Calculated properties

Mg2Ga4Al (I4/mmm) by r2SCAN → G 35.6 GPa, Young modulus 90.2 GPa, Poisson's coefficient ν 0.27, ρ_calc 4.50 g cm⁻³, modulus of hydrostatic compression 64.2 GPa, universal anisotropy 0.18
AlGeSe (R-3m) by r2SCAN+rVV10 → Al-site Vzz -2.92 ×10²¹ V/m², η of the EFG at Al 0.00, absolute value of the nuclear quadrupole coupling constant of aluminum 10.3 MHz, position of the highest-frequency peak in the aluminum NQR spectrum 3.10 MHz, Ge-site Vzz -3.48 ×10²¹ V/m², η of the EFG at Ge 0.00